Ba2V2O7 (P-1), (010) surface / band alignment (HSE06, as a correction to r2SCAN) / barrier for electrons from cubic SiC by HSE06: 1.71 eV / barrier for holes from cubic SiC by HSE06: 1.31 eV / limiting barrier from cubic SiC by HSE06 at the most stable face: 1.31 eV